Calculated properties

Within Boltzmann equation in the hybrid HSE06, MgZn₄Te₅ [P3m1] is found to have a ratio of the best direction's lattice thermal conductivity to the worst's at 300 K by the Boltzmann equation in HSE06 of 1.57, a lattice thermal conductivity in its worst direction at 300 K by the Boltzmann equation in HSE06 of 7.40 W/(m K), a mean width of the phonons, as a share of their frequency, at 300 K by the Boltzmann equation in HSE06 of 1.00 % and a mean lattice thermal conductivity in HSE06 at 300 K of 10.2 W/(m K). Ni₂V₄O₉ [Cc] was studied in Boltzmann equation in the hybrid HSE06 (remark: without scattering by spins), where its ratio of the best direction's lattice thermal conductivity to the worst's at 300 K by the Boltzmann equation in HSE06 equals 1.34, its lattice thermal conductivity in its worst direction at 300 K by the Boltzmann equation in HSE06 equals 7.20 W/(m K) and its mean lattice thermal conductivity in HSE06 at 300 K equals 8.5 W/(m K). Within Boltzmann equation in the hybrid HSE06, Ag₂InGaS₄ [I4̄] is found to have a ratio of the best direction's lattice thermal conductivity to the worst's at 300 K by the Boltzmann equation in HSE06 of 1.08, a lattice thermal conductivity in its worst direction at 300 K by the Boltzmann equation in HSE06 of 1.31 W/(m K), a mean width of the phonons, as a share of their frequency, in HSE06 at 300 K of 3.3 % and a mean lattice thermal conductivity at 300 K by the Boltzmann equation in HSE06 of 1.39 W/(m K). Within Boltzmann equation in the hybrid HSE06, BiNiO(AsO4) [P-1] (remark: without scattering by spins) is found to have a ratio of the best direction's lattice thermal conductivity to the worst's at 300 K by the Boltzmann equation in HSE06 of 1.46, a lattice thermal conductivity in its worst direction at 300 K by the Boltzmann equation in HSE06 of 3.43 W/(m K) and a mean lattice thermal conductivity in HSE06 at 300 K of 4.3 W/(m K). InCrF₆ [R3̄] was studied in Boltzmann equation in the hybrid HSE06 (remark: without scattering by spins), where its ratio of the best direction's lattice thermal conductivity to the worst's at 300 K by the Boltzmann equation in HSE06 equals 1.44, its lattice thermal conductivity in its worst direction at 300 K by the Boltzmann equation in HSE06 equals 3.76 W/(m K) and its mean lattice thermal conductivity in HSE06 at 300 K equals 4.31 W/(m K). La₂SnSe [I4₁/amd] was studied in Boltzmann equation in the hybrid HSE06 (remark: without scattering by electrons; metallic, and in good metals electrons carry most of the heat; the lattice part leaves out scattering by electrons, so may be too high), where its ratio of the best direction's lattice thermal conductivity to the worst's at 300 K by the Boltzmann equation in HSE06 equals 1.31, its lattice thermal conductivity in its worst direction at 300 K by the Boltzmann equation in HSE06 equals 8.16 W/(m K) and its mean lattice thermal conductivity in HSE06 at 300 K equals 9.85 W/(m K). zirconium silicate [I4₁/amd] was studied in Boltzmann equation in the hybrid HSE06, where its ratio of the best direction's lattice thermal conductivity to the worst's at 300 K by the Boltzmann equation in HSE06 equals 1.22, its lattice thermal conductivity in its worst direction at 300 K by the Boltzmann equation in HSE06 equals 19.43 W/(m K), its mean width of the phonons, as a share of their frequency, in HSE06 at 300 K equals 0.9 % and its mean lattice thermal conductivity at 300 K by the Boltzmann equation in HSE06 equals 20.84 W/(m K). When ZrSiO4 (I41/amd) is measured, the thermal conductivity is 0.05 W/(cm K) (zircon, ceramic). Within Boltzmann equation in the hybrid HSE06, CdNi2TeO6 [R3] (remark: without scattering by spins) is found to have a ratio of the best direction's lattice thermal conductivity to the worst's at 300 K by the Boltzmann equation in HSE06 of 1.06, a lattice thermal conductivity in its worst direction at 300 K by the Boltzmann equation in HSE06 of 5.42 W/(m K) and a mean lattice thermal conductivity in HSE06 at 300 K of 5.62 W/(m K). CdIn4Sb4S [R3m] was studied in Boltzmann equation in the hybrid HSE06 (remark: k-mesh untested), where its ratio of the best direction's lattice thermal conductivity to the worst's at 300 K by the Boltzmann equation in HSE06 equals 1.10, its lattice thermal conductivity in its worst direction at 300 K by the Boltzmann equation in HSE06 equals 3.42 W/(m K) and its mean lattice thermal conductivity in HSE06 at 300 K equals 3.6 W/(m K). ZrTiF6 [Fm-3m] was studied in Boltzmann equation in the hybrid HSE06 (remark: without scattering by spins), where its ratio of the best direction's lattice thermal conductivity to the worst's at 300 K by the Boltzmann equation in HSE06 equals 1.10, its lattice thermal conductivity in its worst direction at 300 K by the Boltzmann equation in HSE06 equals 3.53 W/(m K) and its mean lattice thermal conductivity in HSE06 at 300 K equals 3.67 W/(m K). Within Boltzmann equation in the hybrid HSE06, CuMgO2 [Cmme] (remark: without scattering by spins) is found to have a ratio of the best direction's lattice thermal conductivity to the worst's at 300 K by the Boltzmann equation in HSE06 of 1.10, a lattice thermal conductivity in its worst direction at 300 K by the Boltzmann equation in HSE06 of 16.88 W/(m K) and a mean lattice thermal conductivity in HSE06 at 300 K of 17.5 W/(m K). Within Boltzmann equation in the hybrid HSE06, MnV₄O₁₂ [C2] (remark: without scattering by spins) is found to have a ratio of the best direction's lattice thermal conductivity to the worst's at 300 K by the Boltzmann equation in HSE06 of 1.45, a lattice thermal conductivity in its worst direction at 300 K by the Boltzmann equation in HSE06 of 1.52 W/(m K) and a mean lattice thermal conductivity in HSE06 at 300 K of 1.76 W/(m K). Cu₃Mo₂O₈(OH)₂ [P1̄] was studied in Boltzmann equation in the hybrid HSE06 (remark: without scattering by spins), where its ratio of the best direction's lattice thermal conductivity to the worst's at 300 K by the Boltzmann equation in HSE06 equals 1.98, its lattice thermal conductivity in its worst direction at 300 K by the Boltzmann equation in HSE06 equals 1.13 W/(m K) and its mean lattice thermal conductivity at 300 K by the Boltzmann equation in HSE06 equals 1.69 W/(m K). Within Boltzmann equation in the hybrid HSE06, Zr₃PdC [Cmcm] (remark: without scattering by electrons; metallic, and in good metals electrons carry most of the heat; the lattice part leaves out scattering by electrons, so may be too high) is found to have a ratio of the best direction's lattice thermal conductivity to the worst's at 300 K by the Boltzmann equation in HSE06 of 2.35, a lattice thermal conductivity in its worst direction at 300 K by the Boltzmann equation in HSE06 of 4.36 W/(m K) and a mean lattice thermal conductivity in HSE06 at 300 K of 7.5 W/(m K). Sr₂Fe₃O₈ [P1̄] was studied in Boltzmann equation in the hybrid HSE06 (remark: without scattering by spins), where its ratio of the best direction's lattice thermal conductivity to the worst's at 300 K by the Boltzmann equation in HSE06 equals 2.27, its lattice thermal conductivity in its worst direction at 300 K by the Boltzmann equation in HSE06 equals 2.06 W/(m K) and its mean lattice thermal conductivity in HSE06 at 300 K equals 3.2 W/(m K). Within Boltzmann equation in the hybrid HSE06, AgPbF₆ [P1̄] (remark: without scattering by spins) is found to have a ratio of the best direction's lattice thermal conductivity to the worst's at 300 K by the Boltzmann equation in HSE06 of 2.46, a lattice thermal conductivity in its worst direction at 300 K by the Boltzmann equation in HSE06 of 0.80 W/(m K) and a mean lattice thermal conductivity in HSE06 at 300 K of 1.46 W/(m K). Bi₂NiO₆ [P4₂/mnm] was studied in Boltzmann equation in the hybrid HSE06 (remark: without scattering by spins), where its ratio of the best direction's lattice thermal conductivity to the worst's at 300 K by the Boltzmann equation in HSE06 equals 1.14, its lattice thermal conductivity in its worst direction at 300 K by the Boltzmann equation in HSE06 equals 12.12 W/(m K) and its mean lattice thermal conductivity in HSE06 at 300 K equals 12.7 W/(m K). Within Boltzmann equation in the hybrid HSE06+D3, Ge₂Te₃ [P3̄1m] (remark: without scattering by electrons) is found to have a ratio of the best direction's lattice thermal conductivity to the worst's at 300 K by the Boltzmann equation in HSE06 of 1.38, a lattice thermal conductivity in its worst direction at 300 K by the Boltzmann equation in HSE06 of 1.55 W/(m K), a mean lattice thermal conductivity at 300 K by the Boltzmann equation in HSE06 of 1.93 W/(m K) and a mean lattice thermal conductivity in HSE06 at 300 K in grains of 20 nm of 0.957 W/(m K). CuNi₂SeO₆ [P1] was studied in Boltzmann equation in the hybrid HSE06 (remark: without scattering by spins), where its ratio of the best direction's lattice thermal conductivity to the worst's at 300 K by the Boltzmann equation in HSE06 equals 1.32, its lattice thermal conductivity in its worst direction at 300 K by the Boltzmann equation in HSE06 equals 6.51 W/(m K) and its mean lattice thermal conductivity in HSE06 at 300 K equals 7.57 W/(m K). wurtsalt ZnZrN₂ [P3m1] was studied in Boltzmann equation in the hybrid HSE06, where its ratio of the best direction's lattice thermal conductivity to the worst's at 300 K by the Boltzmann equation in HSE06 equals 1.07, its lattice thermal conductivity in its worst direction at 300 K by the Boltzmann equation in HSE06 equals 8.87 W/(m K), its mean width of the phonons, as a share of their frequency, in HSE06 at 300 K equals 3.0 % and its mean lattice thermal conductivity at 300 K by the Boltzmann equation in HSE06 equals 9.27 W/(m K). Within Boltzmann equation in the hybrid HSE06, BeZnGe₂As₄ [I4̄2m] (remark: k-mesh untested) is found to have a ratio of the best direction's lattice thermal conductivity to the worst's at 300 K by the Boltzmann equation in HSE06 of 1.32, a lattice thermal conductivity in its worst direction at 300 K by the Boltzmann equation in HSE06 of 24.58 W/(m K) and a mean lattice thermal conductivity in HSE06 at 300 K of 29.8 W/(m K). double perovskite barium manganese tungstate was studied in Boltzmann equation in the hybrid HSE06 (remark: without scattering by spins), where its ratio of the best direction's lattice thermal conductivity to the worst's at 300 K by the Boltzmann equation in HSE06 equals 1.00, its lattice thermal conductivity in its worst direction at 300 K by the Boltzmann equation in HSE06 equals 3.77 W/(m K) and its mean lattice thermal conductivity in HSE06 at 300 K equals 3.77 W/(m K). Within Boltzmann equation in the hybrid HSE06, Mg₂GaCr₃S₈ [R3̄m] (remark: without scattering by spins) is found to have a ratio of the best direction's lattice thermal conductivity to the worst's at 300 K by the Boltzmann equation in HSE06 of 1.07, a lattice thermal conductivity in its worst direction at 300 K by the Boltzmann equation in HSE06 of 10.67 W/(m K) and a mean lattice thermal conductivity in HSE06 at 300 K of 11.2 W/(m K). Within Boltzmann equation in the hybrid HSE06, MnSiO3 [C2/c] (remark: without scattering by spins) is found to have a ratio of the best direction's lattice thermal conductivity to the worst's at 300 K by the Boltzmann equation in HSE06 of 2.90, a lattice thermal conductivity in its worst direction at 300 K by the Boltzmann equation in HSE06 of 1.69 W/(m K) and a mean lattice thermal conductivity in HSE06 at 300 K of 2.79 W/(m K). Y2Sc2Ga2O [I4/mmm] was studied in Boltzmann equation in the hybrid HSE06 (remark: without scattering by electrons; metallic, and in good metals electrons carry most of the heat; the lattice part leaves out scattering by electrons, so may be too high), where its ratio of the best direction's lattice thermal conductivity to the worst's at 300 K by the Boltzmann equation in HSE06 equals 2.94, its lattice thermal conductivity in its worst direction at 300 K by the Boltzmann equation in HSE06 equals 3.93 W/(m K), its mean lattice thermal conductivity at 300 K by the Boltzmann equation in HSE06 equals 9.00 W/(m K) and its mean lattice thermal conductivity in HSE06 at 300 K in grains of 20 nm equals 3.35 W/(m K). Within Boltzmann equation in the hybrid HSE06, MnVO₄ [Imma] (remark: without scattering by spins) is found to have a ratio of the best direction's lattice thermal conductivity to the worst's at 300 K by the Boltzmann equation in HSE06 of 5.01, a lattice thermal conductivity in its worst direction at 300 K by the Boltzmann equation in HSE06 of 2.67 W/(m K) and a mean lattice thermal conductivity in HSE06 at 300 K of 8.33 W/(m K). MgMnTe₂ [P4̄m2] was studied in Boltzmann equation in the hybrid HSE06 (remark: without scattering by spins), where its ratio of the best direction's lattice thermal conductivity to the worst's at 300 K by the Boltzmann equation in HSE06 equals 1.08, its lattice thermal conductivity in its worst direction at 300 K by the Boltzmann equation in HSE06 equals 11.80 W/(m K) and its mean lattice thermal conductivity in HSE06 at 300 K equals 12.13 W/(m K). Tm₃Au₃Sb₄ [I4̄3d] was studied in Boltzmann equation in the hybrid HSE06, where its ratio of the best direction's lattice thermal conductivity to the worst's at 300 K by the Boltzmann equation in HSE06 equals 1.00, its lattice thermal conductivity in its worst direction at 300 K by the Boltzmann equation in HSE06 equals 1.29 W/(m K), its mean width of the phonons, as a share of their frequency, in HSE06 at 300 K equals 1.5 % and its mean lattice thermal conductivity at 300 K by the Boltzmann equation in HSE06 equals 1.29 W/(m K). Sm₂CoMnO₆ [P2₁/c] was studied in Boltzmann equation in the hybrid HSE06 (remark: without scattering by spins), where its ratio of the best direction's lattice thermal conductivity to the worst's at 300 K by the Boltzmann equation in HSE06 equals 1.32, its lattice thermal conductivity in its worst direction at 300 K by the Boltzmann equation in HSE06 equals 5.27 W/(m K) and its mean lattice thermal conductivity in HSE06 at 300 K equals 5.99 W/(m K).